Q: What does r2SCAN meta-GGA give for CaCs$_{2}$Mn$_{2}$Te$_{4}$ (C2/m)?
A: The largest on-site spin moment is 4.311 Bohr magnetons.

Q: What does r2SCANh give for CdMg$_{2}$MnSeTe$_{3}$ (Pm) (remark: not the ground state)?
A: The largest on-site spin moment is 4.485 Bohr magnetons.

Task: estimate the mBEEF result for Ga₈RuU₂ (No. 123) (uniaxial strain ∥ [001]: +1.6%) (remark: not the ground state; doubtful).
Answer: largest on-site spin moment 2.083 Bohr magnetons

Task: estimate the PBEsol+U+SOC result for O$_{2}$Pu$_{2}$S (P$\bar{3}$m1).
Answer: largest on-site spin moment 4.646 Bohr magnetons and magnitude of the largest atomic orbital magnetic moment 3.609 Bohr magnetons

Task: estimate the DFT (PBEsol) result for Ni$_{2}$NpSi$_{2}$ (I4/mmm) (+1.5% equibiaxial strain in (110)) (remark: doubtful: the result may have an error that comes from the set-up or the analysis).
Answer: largest on-site spin moment 3.246 Bohr magnetons

Q: What does r2SCAN meta-GGA give for BaFeO$_{6}$Rh (P312) (external pressure of 4.5 GPa) (remark: doubtful)?
A: The largest on-site spin moment is 2.258 Bohr magnetons.

Q: What does PBEsol+SOC give for MoO$_{5}$P (C2/c) (external pressure of 4 GPa)?
A: The largest on-site spin moment is 0.842 Bohr magnetons and the magnitude of the largest atomic orbital magnetic moment is 0.051 Bohr magnetons.

Task: estimate the DFT (PBEsol) result for AgMnZnAsTe4 (I-4).
Answer: largest on-site spin moment 4.063 Bohr magnetons and hole eff. mass (directional harmonic avg.) 0.537 m_e

Task: estimate the r2SCAN meta-GGA result for NpPd$_{2}$Si$_{2}$ (I4/mmm) (+3.6% equibiaxial strain in (110)) (remark: not the ground state; doubtful: the result may have an error that comes from the set-up or the analysis).
Answer: largest on-site spin moment 3.670 Bohr magnetons

Task: estimate the EV93 result for melilite-type Ge$_{2}$MnOS$_{6}$Sr$_{2}$ (spins antiparallel between neighbouring (100) planes).
Answer: largest on-site spin moment 4.276 Bohr magnetons

Q: What does PBEsol+SOC give for AgGdSe$_{2}$ (I4$_{1}$md)?
A: The largest on-site spin moment is 6.695 Bohr magnetons and the magnitude of the largest atomic orbital magnetic moment is 0.064 Bohr magnetons.

Q: What does PBEsol+U give for Na2NiSnO4 (P2/m) (spins parallel)?
A: The largest on-site spin moment is 1.679 Bohr magnetons.